Calculated properties

tetragonal Cu4 Ga1 La2 Si3 (P$\bar{4}$m2) was studied in r²SCAN, where its product of resistivity and electron mean free path along the least favourable axis equals 24.1 ×10⁻¹⁶ Ω m². monoclinic Au2 Rb2 Sn1 (C2/c) was studied in r²SCAN, where its ω$_{p}$ equals 2.45 eV, its √⟨v_F²⟩ equals 5.92 ×10⁵ m/s, its ρ·λ equals 51.2 ×10⁻¹⁶ Ω m², its lowest Drude plasma frequency equals 1.96 eV, its ω$_{p}$,max equals 3.10 eV and its resistivity–mean free path product along the best axis equals 35.8 ×10⁻¹⁶ Ω m². ScCoNiB2 (I-4m2) was studied in r²SCAN, where its Im ε$_{inter}$ at ħω = 3 eV equals 11 and its Im ε$_{inter}$ at ħω = 5 eV equals 7.1. Within r²SCAN, LaRh2GaSb (P4/nmm) is found to have an Im ε$_{inter}$ at ħω = 0.5 eV of 69, an Im ε$_{inter}$ at ħω = 0.75 eV of 32, an Im ε$_{inter}$ at ħω = 1 eV of 21, an Im ε$_{inter}$ at ħω = 1.25 eV of 21, an Im ε$_{inter}$ at ħω = 1.5 eV of 15 and an Im ε$_{inter}$ at ħω = 2 eV of 15. monoclinic Cl6 Cs3 Ru1 (C2/m) was studied in r2SCAN+rVV10, where its average partial charge on cesium by Bader partitioning equals 0.87 e, its average partial charge on ruthenium by Bader partitioning equals 1.24 e and its average partial charge on chlorine by Bader partitioning equals -0.64 e. monoclinic Ag2 Au4 Pd3 (C2/m) was studied in r²SCAN, where its mean imaginary dielectric constant ε₂ due to interband transitions at wavelengths of 800 to 2500 nm equals 20. Within r²SCAN, monoclinic ordered PdSn$_{0.5}$Ge$_{0.5}$ (P2$_{1}$/m) is found to have a 4s orbital population per Ge atom (occupied states) of 1.5, a barycentre of the filled part of the Ge 4s band referenced to the Fermi energy of -8.79 eV, a 4p orbital population per Ge atom (occupied states) of 2.6 and a barycentre of the filled part of the Ge 4p band referenced to the Fermi energy of -3.73 eV. Within r²SCAN, monoclinic In1 Ir1 Se3 (C2/m) is found to have a hole mass along the b-axis of 0.77 m₀, an effective hole mass 2° away from the [101] direction of 2.7 m₀ and an effective hole mass 4° away from the [10$\bar{1}$] direction of 2.9 m₀.